With r²SCAN, we obtain for tetragonal Eu2GdSbO6 [I4/m, no. 87] a sizes of spin moments (with spin-orbit coupling, Eu) of 6.77 μB, a sizes of spin moments (with spin-orbit coupling, Gd) of 6.81 μB and a net spin moment (with spin-orbit coupling) of 20.93 μB per formula unit.